First-principles data

| Crystal | Case | Theory | Remark | ¹⁷O quadrupole coupling C_Q (eQV_zz/h) [MHz] |
|---|---|---|---|---|
| amorphous InGaZnO4 of low density (5.53 g/cm³) | O atom (bonded to 3 In; 3.32 Å from the defect) at an O vacancy (charge 0; the missing O was bonded to 4 In; nearest metals In at 2.0 Å, In at 2.1 Å, In at 2.5 Å, In at 2.5 Å and Ga at 3.5 Å) | LAK on r²SCAN geometries | such values missed their lab check; a learned potential made the glass | 4.61 |